Computed values

When a C atom (bonded to 3 H and Si; one of 3 alike) of intact adsorbed SiMe3(NMe2) on clean TiN(100) (coverage 0.86 per nm²) is calculated with r2SCAN+rVV10, the smallest bond length d(C–H) is 1.09 angstrom, the maximum C–H bond length is 1.10 angstrom, the C–Si bond length is 1.87 angstrom and the vertical distance above the highest heavy atom of the adsorbate-free surface is 2.9 angstrom.
We ran r2SCAN+rVV10 on a C atom (bonded to 3 H and C; C-C 1.51 Å) of intact adsorbed GaEt3 on pristine p(2×2)-reconstructed Si(100) with buckled dimers (coverage 0.85 per nm²) (remark: at best metastable, as a reacted form is lower) and found that its smallest bond length d(C–H) is 1.09 angstrom, its maximum C–H bond length is 1.13 angstrom and its vertical distance above the highest heavy atom of the adsorbate-free surface is 2.3 angstrom.
When a C atom (in a molecule with no bond to the surface; bonded to 3 H and O; one of 3 alike) of intact adsorbed SiPh(OMe)3 on am-SiO$_{2}$ with a surface concentration of 4.1 Si-CH$_{3}$ moieties per nm² (coverage 0.69 per nm²) is calculated with r2SCAN+rVV10 (remark: one small patch, and a learned potential made the glass), the smallest bond length d(C–H) is 1.09 angstrom, the maximum C–H bond length is 1.10 angstrom, the C–O bond length is 1.42 angstrom and the vertical distance above the highest heavy atom of the adsorbate-free surface is 3.1 angstrom.
When a C atom (bonded to 3 H and N; one of 2 alike) of intact adsorbed SiMe3(NMe2) on non-crystalline Al$_{2}$O$_{3}$ carrying 7.2 OH per nm² of surface (coverage 0.90 per nm²) is calculated with r2SCAN+rVV10 (remark: one small patch, and a learned potential made the glass; the surface is metastable, as it has a lower form), the smallest bond length d(C–H) is 1.09 angstrom, the maximum C–H bond length is 1.10 angstrom, the C–N bond length is 1.49 angstrom and the vertical distance above the highest heavy atom of the adsorbate-free surface is 0.4 angstrom.
We ran r2SCAN+rVV10 on a C atom (in C8H13Pt; bonded to 3 H and Pt) of the adsorbed product of the step Pt(MeCp)Me3 → Pt(MeCp)Me2* + Me* on bare Mo(110) (coverage 0.89 per nm²) (remark: the product may have lower forms) and found that its smallest bond length d(C–H) is 1.09 angstrom, its maximum C–H bond length is 1.10 angstrom, its C–Pt bond length is 2.11 angstrom and its vertical distance above the highest heavy atom of the adsorbate-free surface is 4.2 angstrom.
We ran r2SCAN+rVV10 on a C atom (bonded to 3 H and O; one of 4 alike) of intact adsorbed Hf(OMe)4 on Ru(0001)-(2×2) with 0.25 ML of O in hcp sites (coverage 0.99 per nm²) and found that its smallest bond length d(C–H) is 1.09 angstrom, its maximum C–H bond length is 1.10 angstrom, its C–O bond length is 1.40 angstrom and its vertical distance above the highest heavy atom of the adsorbate-free surface is 2.4 angstrom.
We ran r2SCAN+rVV10 on a C atom (bonded to 2 H and 2 C) of intact adsorbed (2,4-dimethylpentadienyl)(ethylcyclopentadienyl)ruthenium on hydroxylated monoclinic HfO2(-111), with 2.3 terminal OH and 2.3 bridging OH per nm² (coverage 0.76 per nm²) and found that its smallest bond length d(C–H) is 1.09 angstrom, its maximum C–H bond length is 1.10 angstrom, its shortest C–C bond length is 1.50 angstrom, its largest bonded C–C distance is 1.53 angstrom and its vertical distance above the highest heavy atom of the adsorbate-free surface is 2.1 angstrom.
We ran r2SCAN+rVV10 on a C atom (in C2H6Al; bonded to 3 H and Al, and to Ru of the surface) of reacted AlMe2Cl (split into C2H6Al (on Ru) and Cl (on Al and Ru)) on bare RuAl(110) (coverage 1.00 per nm²) (remark: other products may be lower) and found that its smallest bond length d(C–H) is 1.09 angstrom, its maximum C–H bond length is 1.10 angstrom, its C–Al bond length is 2.16 angstrom, its C–Ru bond length to the surface is 2.32 angstrom and its vertical distance above the highest heavy atom of the adsorbate-free surface is 2.4 angstrom.
When a C atom (bonded to 3 H and Si; one of 3 alike) of intact adsorbed SiMe3(NMe2) on bare Ir(111) (coverage 0.98 per nm²) is calculated with r2SCAN+rVV10, the smallest bond length d(C–H) is 1.09 angstrom, the maximum C–H bond length is 1.10 angstrom, the C–Si bond length is 1.86 angstrom and the vertical distance above the highest heavy atom of the adsorbate-free surface is 3.3 angstrom.